Simulation summary

formula, space group, method, average volume per atom [A^3/atom]
HAsO₃, Cc, r2SCAN+rVV10, 9.3